Calculated properties

InP, migration of the N_P–V_P pair, singly positive
functional: DFT-r2SCAN
migration barrier for 3D percolation: 2.51 eV
highest saddle-point energy for solute jumps: 2.51 eV

NaCl-type SrO, Sr vacancy migration, ion charge: 2, path: the easiest
functional: HSE06 on a learned potential's paths
migration barrier: 1.70 eV

antiperovskite Ca3SnO, O_i migration, ion charge: -2, path: the easiest
functional: r2SCAN on a learned potential's paths
migration barrier: 0.62 eV

Si, La_i migration, triply positive
functional: DFT-r2SCAN
remark: At the highest saddle the closed shell isn't the lowest electronic state; If the spin changes on the way, to 2 unpaired electrons, the barrier in r2SCAN could be as low as 0.94 eV; If the spin changes on the way, to 2 unpaired electrons, the barrier in HSE06 could be as low as 1.17 eV
migration energy E_m for 3D transport: 1.08 eV

SiC (P63mc), Cl migration by the interstitial mechanism, 4H, charge -1
functional: DFT-r2SCAN
migration barrier in the (0 0 1) plane: 1.24 eV
3D migration energy E_m (upper bound): 1.82 eV

Zn2MnTa2O8 (C2/c), Zn migration by the vacancy mechanism, charge: 2, path: the easiest
functional: HSE06 on a learned potential's paths
migration barrier: 0.69 eV

AlN, Ga_i migration, triply positive
functional: DFT-r2SCAN
remark: this method missed its lab check
migration barrier in the (0 0 1) plane: 1.39 eV

monoclinic HfO2, B_i migration, triply positive
functional: DFT-HSE06
E_mig along [0 0 1]: 0.70 eV